Computed values

Within SG4, a cadmium atom occupying an indium lattice site (site 3 of 3) in rhombohedral ordered In0.75Al0.25Sb in R3m, #160 (8.33% Cd) is found to have a theoretical E_gap (HOMO-LUMO) of 0.000 eV.
the orthorhombic BaPtPdAl2(110) surface in Cmme, #67 (8.9 Å film) was studied in PBEsol, where its theoretical energy band gap equals 0.00 eV.